First-principles data

When a substitutional aluminum atom neighboring a substitutional tellurium atom in diamond cubic Si (space group Fd-3m) (charge 0, spin 1/2, about C3v symmetry, nucleus: Al with 3 Si at 2.40 Å and 1 Te at 2.69 Å, part of the defect, 4.27 Å from the atom with the most spin) is calculated with HSE (remark: the cell is far too small for this state), the quadrupole coupling constant C_Q(²⁷Al) is 20.0 MHz, the η_EFG is 0.00, the N↑ − N↓ in the atom's Voronoi cell is 0.015 electrons, the s-projected spin magnetization within the atom's PAW sphere is 0.001 electrons and the net p-electron spin within the atom's projector augmented-wave sphere is 0.003 electrons.
When carbon substituting for oxygen neighboring germanium substituting for aluminum in alpha-Al2O3 (space group R-3c) (charge +1, spin 1, about C1 symmetry, nucleus: Al with 5 O at 1.82 to 2.04 Å and 1 C at 2.11 Å, 2.11 Å from the atom with the most spin) is calculated with r²SCAN on HSE06 geometries, the quadrupole coupling constant C_Q(²⁷Al) is -4.01 MHz and the N↑ − N↓ in the atom's Voronoi cell is 0.035 electrons.